DFT results

According to r2SCAN meta-GGA, tetragonal Ag3 As1 Hg2 I4 (No. 119) has a formation energy of -0.24 eV/atom.
At the r²SCAN+rVV10 level, tetragonal Ag3 P1 S4 (No. 121) shows a formation energy of -0.23 eV/atom.
At the r2SCAN meta-GGA level, triclinic Fe3 Ge1 Mg2 N8 Si2 (No. 1) shows a formation energy of -0.69 eV/atom.
At the r2SCAN meta-GGA level, CsSnSb (P3m1) shows a formation energy of -0.44 eV/atom.